Calculated properties

Task: estimate the r2SCAN result for orthorhombic Ga2Zr in Cmmm.
Answer: total e–ph coupling constant 0.31, proportion of the total e-ph coupling strength λ carried by the three lowest-lying branches 24 %, superconducting critical temperature T_c 0.00 K, T_c (anisotropic) 0.00 K, electronic heat capacity coefficient renormalised by electron-phonon coupling 2.8 mJ/(K² mol of formula units) and density of states at the Fermi level for both spins 0.30 per eV per atom

Task: estimate the r2SCAN+SOC result for electron transport in monoclinic ordered GeTe0.75S0.25 in P2/c (remark: The undoped crystal's own electrons and holes change the coefficient by 10 μV/K or more up to 10¹⁹ per cm³ at 600 K and up to 10²⁰ at 900 K, and the second set's often at heavier doping and lower temperature too. Those values, of which some even have their sign reversed, hang on the gap, and on giving electrons and holes the same relaxation time. r2SCAN usually makes a gap too narrow. HSE06 gives these bands a gap of 0.65 eV).
Answer: Seebeck coefficient S at T = 600 K and doping concentration 1e+18 cm⁻³ -194 μV K⁻¹, Seebeck coefficient S at T = 600 K and doping concentration 1e+19 cm⁻³ -418 μV K⁻¹, Seebeck coefficient S at T = 600 K and doping concentration 1e+20 cm⁻³ -248 μV K⁻¹ and Seebeck coefficient S at T = 600 K and doping concentration 1e+21 cm⁻³ -116 μV K⁻¹

Q: What does r2SCAN give for orthorhombic Al2As4Ca3 in Pnnm (evaluated at temperature T = 600 K)?
A: The percentage ratio of third-order to harmonic forces under classical thermal sampling is 26, the percentage share of four-phonon interactions in the scattering of heat-conducting phonons is 18 and the percentage contribution of tunneling to thermal conductivity is 14.

Task: estimate the r2SCAN+U and HSE06 result for InGeMoO6 in P42nm.
Answer: largest squared electromechanical coupling factor for thickness-shear vibration 1.5 %, maximum effective transverse piezoelectric coefficient e_31,f 0.99 C/m² and maximum harvesting FOM (e_31,f)²/(ε_0ε_r) 3.5 GPa